Simulation summary

Within PET-OMAD-S (machine-learned potential), PbSbAsO6 (P312) (-1.2% biaxial strain in the (0001) plane) is found to have a strain energy of 3.593 meV atom⁻¹ and a ⟨σ∥⟩ (tension positive) of -3.486 GPa.